## LiMgGaF6 (P4_2nm), gap: HSE06, wavelength: 589, thickness: 500
r²SCAN+rVV10 with independent particles and HSE06's gap, at long wavelengths results
long-wavelength refractive index (IPA): 1.42
IPA birefringence Δn(0) in the static limit: 0.018

## KGd(CO3)2 (C2/c), gap: HSE06, wavelength: 589, thickness: 500
r²SCAN+rVV10 with independent particles and HSE06's gap, at long wavelengths results
long-wavelength refractive index (IPA): 1.65
IPA birefringence Δn(0) in the static limit: 0.123

## Ca2PN3 (Cmce), gap: HSE06, wavelength: 589, thickness: 500
r²SCAN with independent particles and HSE06's gap, at long wavelengths results
long-wavelength refractive index (IPA): 2.13
IPA birefringence Δn(0) in the static limit: 0.072

## α-BaZn2P2, gap: HSE06, wavelength: 589, thickness: 500
r²SCAN with independent particles and HSE06's gap, at long wavelengths results
long-wavelength refractive index (IPA): 3.24
IPA birefringence Δn(0) in the static limit: 0.124

## HfSnO4 (Cmmm), gap: G0W0, wavelength: 589, thickness: 500
r²SCAN with independent particles and G0W0's gap, at long wavelengths results
long-wavelength refractive index (IPA): 1.93
IPA birefringence Δn(0) in the static limit: 0.101

## calcite-type aluminium orthoborate, gap: HSE06, wavelength: 193, thickness: 500
r²SCAN with independent particles and HSE06's gap, at long wavelengths results
long-wavelength refractive index (IPA): 1.71
IPA birefringence Δn(0) in the static limit: 0.067

## Ba8LaCr7F40 (P1), gap: own, wavelength: 589, thickness: 500
r²SCAN+U with independent particles and r²SCAN+U's gap, at long wavelengths results
long-wavelength refractive index (IPA): 1.62
IPA birefringence Δn(0) in the static limit: 0.020

## CsTlO (C2/m), gap: HSE06, wavelength: 589, thickness: 500
r²SCAN with independent particles and HSE06's gap, at long wavelengths results
long-wavelength refractive index (IPA): 2.17
IPA birefringence Δn(0) in the static limit: 0.053

## barium cyanate (BaC2O2N2) (R-3c), gap: HSE06, wavelength: 589, thickness: 500
r²SCAN+rVV10 with independent particles and HSE06's gap, at long wavelengths results
long-wavelength refractive index (IPA): 1.79
IPA birefringence Δn(0) in the static limit: 0.289